{"formula": "reaction Rh(C2H4)2(acac)* + O* → Rh(CH3C(O)CHC(CH2)O)(C2H4)2* + OH* on Rh(100)", "case": "acac: acetylacetonate", "xc": "harmonic transition-state theory on r2SCAN+rVV10//rev-vdW-DF2", "remark": "the same calculation in rev-vdW-DF2 missed its lab check on barriers", "200 °C forward rate constant per site at unit coverages, log10(k/s⁻¹)": 3.2, "300 °C forward rate constant per site at unit coverages, log10(k/s⁻¹)": 4.8, "400 °C forward rate constant per site at unit coverages, log10(k/s⁻¹)": 5.9, "log10 of the reverse reaction rate per site in s⁻¹ at unit coverages and 300 °C": -1.4}
{"formula": "(2×1)-reconstructed Si0.5Ge0.5(100) surface with each dimer atom terminated by one hydrogen atom", "case": "etch step (*Ge)(*GeH)(*Si)SiH → the surface without it + SiH2(g) (SiH2 leaving, with its neighbour's H), at the Si that starts bonded to H at 1.49, Si at 2.36, Ge at 2.40 and Ge at 2.45 Å, whose 2.40 Å bond breaks, whose 2.36 Å bond breaks, whose 2.45 Å bond breaks, 1.22 nm² cell", "xc": "r2SCAN+rVV10", "remark": "this method missed its lab check on desorption; for the first to leave a perfect terrace; one random arrangement of the alloy; other bonds change too", "reaction energy to separated products [eV]": 5.78}